Simulation summary

## aqueous [Cu(C4H4NO2)(H2O)], linear, singlet, ligand bound by 1 amide N; ligand, in any protonation state: succinimidate
ωB97M-V/SMD//B3LYP-D4 with no outer waters results
HOMO energy: -9.335 eV
LUMO energy (may be a diffuse state): 0.622 eV
continuum solvation energy: -112.6 kJ/mol
dipole moment: 6.34 D

## neutral complex [CrO<sub>2</sub>F<sub>2</sub>] in water, tetrahedral configuration, multiplicity 1
ωB97M-V/SMD//B3LYP-D4 with no outer waters results
HOMO energy: -12.575 eV
LUMO energy (may be a diffuse state): -2.466 eV
continuum solvation energy: -11.0 kJ/mol
dipole moment: 0.34 D

## [In(HS)(H<sub>2</sub>O)<sub>5</sub>]²⁺(aq), distorted octahedral, singlet; ligand, in any protonation state: sulfide
ωB97M-V/SMD//B3LYP-D4 with no outer waters results
HOMO energy: -9.534 eV
LUMO energy (may be a diffuse state): -0.136 eV
continuum solvation energy: -970.1 kJ/mol
dipole moment (about the center of mass): 13.06 D

## [Pt(C<sub>2</sub>H<sub>3</sub>N<sub>3</sub>)(H<sub>2</sub>O)<sub>3</sub>]²⁺(aq), square planar, singlet, ligand bound by 1 ring N, protonated at ring N; ligand, in any protonation state: 1,2,4-triazole
ωB97M-V/SMD//B3LYP-D4 with no outer waters results
HOMO energy: -10.242 eV
LUMO energy (may be a diffuse state): 0.304 eV
continuum solvation energy: -857.3 kJ/mol
dipole moment (about the center of mass): 6.87 D

## neutral complex [BF<sub>3</sub>(H<sub>2</sub>O)] in water, tetrahedral configuration, multiplicity 1
ωB97M-V/SMD//B3LYP-D4 with no outer waters results
HOMO energy: -13.288 eV
LUMO energy (may be a diffuse state): 0.615 eV
continuum solvation energy: -88.0 kJ/mol
dipole moment: 7.54 D

## neutral complex [Hf(C<sub>3</sub>H<sub>2</sub>O<sub>4</sub>)<sub>2</sub>(H<sub>2</sub>O)<sub>3</sub>] in water, distorted pentagonal bipyramidal, singlet, ligand bound by 4 carboxyl O; ligand, in any protonation state: malonate
ωB97M-V/SMD//B3LYP-D4 with no outer waters results
HOMO energy: -10.176 eV
LUMO energy (may be a diffuse state): 0.532 eV
continuum solvation energy: -346.8 kJ/mol
dipole moment: 23.87 D

## Ga(C<sub>2</sub>H<sub>7</sub>NO)(C<sub>2</sub>H<sub>8</sub>NO)(OH)(H<sub>2</sub>O)<sub>2</sub>³⁺ (aq), octahedral, singlet, ligand bound by 2 alcohol OH and 1 amine N, protonated at amine N and coordinated alcohol O ×2; ligand, in any protonation state: ethanolamine
ωB97M-V/SMD//B3LYP-D4 with no outer waters results
HOMO energy: -11.348 eV
LUMO energy (may be a diffuse state): 0.312 eV
continuum solvation energy: -1695.5 kJ/mol
dipole moment (about the center of mass): 3.46 D

## Cu(C<sub>2</sub>O<sub>4</sub>)(OH)²⁻ ion in water solution, linear, singlet, ligand bound by 1 carboxyl O; ligand, in any protonation state: oxalate
ωB97M-V/SMD//B3LYP-D4 with no outer waters results
HOMO energy: -8.586 eV
LUMO energy (may be a diffuse state): 0.911 eV
continuum solvation energy: -818.6 kJ/mol
dipole moment (about the center of mass): 10.06 D

## [Co(NO<sub>2</sub>)(H<sub>2</sub>O)<sub>4</sub>]⁺ cation in water, distorted octahedral, quartet, ligand bound by 2 O; ligand, in any protonation state: nitrite
ωB97M-V/SMD//B3LYP-D4 with no outer waters results
HOMO energy: -10.021 eV
LUMO energy (may be a diffuse state): 0.513 eV
continuum solvation energy: -359.3 kJ/mol
dipole moment (about the center of mass): 11.83 D

## neutral complex [Ge(H<sub>2</sub>PO<sub>4</sub>)(OH)<sub>3</sub>(H<sub>2</sub>O)] in water, trigonal bipyramidal, singlet, ligand bound by 1 phosphoryl O, protonated at phosphoryl O ×2; ligand, in any protonation state: phosphate
ωB97M-V/SMD//B3LYP-D4 with no outer waters results
HOMO energy: -11.178 eV
LUMO energy (may be a diffuse state): 0.428 eV
continuum solvation energy: -177.2 kJ/mol
dipole moment: 16.38 D

## aqueous [MoO2(C3H5O3)(OH)(H2O)], distorted octahedral, singlet, ligand bound by 1 alcohol O and 1 carboxyl O, protonated at carboxyl O; ligand, in any protonation state: L-lactate
ωB97M-V/SMD//B3LYP-D4 with no outer waters results
HOMO energy: -10.463 eV
LUMO energy (may be a diffuse state): 0.229 eV
continuum solvation energy: -133.7 kJ/mol
dipole moment: 14.32 D

## [WF<sub>7</sub>]⁻(aq), capped octahedral, singlet
ωB97M-V/SMD//B3LYP-D4 with no outer waters results
HOMO energy: -13.005 eV
LUMO energy (may be a diffuse state): -1.144 eV
continuum solvation energy: -195.2 kJ/mol
dipole moment (about the center of mass): 1.44 D

## aqueous [Zn(C2O4)(OH)(H2O)2]⁻, distorted trigonal bipyramidal, singlet, ligand bound by 2 carboxyl O; ligand, in any protonation state: oxalate
ωB97M-V/SMD//B3LYP-D4 with no outer waters results
HOMO energy: -9.631 eV
LUMO energy (may be a diffuse state): 0.599 eV
continuum solvation energy: -406.9 kJ/mol
dipole moment (about the center of mass): 18.46 D

## [Cu(C<sub>6</sub>H<sub>5</sub>O<sub>7</sub>)(H<sub>2</sub>O)<sub>3</sub>]⁻(aq), octahedral, doublet, ligand bound by 1 alcohol OH and 2 carboxyl O, protonated at coordinated alcohol O; ligand, in any protonation state: citrate
ωB97M-V/SMD//B3LYP-D4 with no outer waters results
HOMO energy: -9.556 eV
LUMO energy (may be a diffuse state): -0.360 eV
continuum solvation energy: -449.0 kJ/mol
dipole moment (about the center of mass): 21.85 D

## [ScF(OH)(H<sub>2</sub>O)<sub>4</sub>]⁺ cation in water, octahedral coordination, spin singlet
ωB97M-V/SMD//B3LYP-D4 with no outer waters results
HOMO energy: -10.988 eV
LUMO energy (may be a diffuse state): 0.411 eV
continuum solvation energy: -426.2 kJ/mol
dipole moment (about the center of mass): 16.95 D

## aqueous [La(C2H6O7P2)(H2O)6]⁺, square antiprismatic, singlet, ligand bound by 2 phosphoryl O, protonated at alcohol O and phosphoryl O ×2; ligand, in any protonation state: 1-hydroxyethane-1,1-diphosphonate
ωB97M-V/SMD//B3LYP-D4 with no outer waters results
HOMO energy: -9.837 eV
LUMO energy (may be a diffuse state): 0.330 eV
continuum solvation energy: -589.7 kJ/mol
dipole moment (about the center of mass): 30.15 D